First-principles data

## ScIrZn [P-62m]
r2SCAN results
Sc 3d projected DOS at the Fermi level (states/eV per Sc atom): 0.80
Ir 5d projected DOS at the Fermi level (states/eV per Ir atom): 0.34
Zn 3d projected DOS at the Fermi level (states/eV per Zn atom): 0.010

## Ti4Sb [Imma]
r2SCAN results
elastic stiffness C11: 208 GPa
elastic stiffness C12: 63.6 GPa
elastic stiffness C13: 78.7 GPa
elastic stiffness C22: 242 GPa
elastic stiffness C23: 36.0 GPa
elastic stiffness C33: 223 GPa

## CaMo6Te6 [P-6]
r²SCAN+rVV10 results
average Bader charge of Ca: 1.49 e
average Bader charge of Mo: 0.46 e
average Bader charge of Te: -0.71 e

## Nb2Fe3Zn [P6_3/mmc]
r2SCAN results
average Bader charge of Nb: 0.80 e
average Bader charge of Fe: -0.39 e
average Bader charge of Zn: -0.44 e

## AlTaS4 [P2/m]
r²SCAN+rVV10 results
in-plane electron mass: 0.19 m0
density-of-states mass of conduction electrons: 0.52 m0
effective density of states in the conduction band at room temperature: 9.3e+18 per cm³
energy of the next conduction band above the lowest one: 1.56 eV
hole effective mass mh*: 0.51 m0
effective mass of holes within the layers: 0.38 m0

## Ba4Cu3Ag [Pmm2]
r2SCAN results
Ba 5p PDOS per atom integrated over occupied states: 6.0
normalized first moment of the occupied Ba 5p projected density of states about EF: -14.40 eV
Cu 3d PDOS per atom integrated over occupied states: 9.9
normalized first moment of the occupied Cu 3d projected density of states about EF: -2.81 eV
Ag 4d PDOS per atom integrated over occupied states: 9.9
normalized first moment of the occupied Ag 4d projected density of states about EF: -5.14 eV

## BaNiF6 (barium hexafluoronickelate(IV)) [R-3m]
r²SCAN+U results
avg. Bader vol. (Ba): 22.6 Å3
avg. Bader vol. (Ni): 6.0 Å3
avg. Bader vol. (F): 13.2 Å3

## Mg4NiO4(OH)2 [P-3m1]
r²SCAN+U+rVV10 results
O–H nearest-neighbor distance: 0.96 Å
Mg–O nearest-neighbor distance: 2.03 Å
Ni–O nearest-neighbor distance: 2.11 Å